DFT results

## TlPO3 (P21/c, no. 14)
SevenNet-0 (machine-learned potential) results
cell volume per atom: 17.6 Å³ per atom

## CaCu2GeSe4 (I-42m), (100) surface, 6.1 Å film
DFT-PBEsol results
ionization potential: 4.78 eV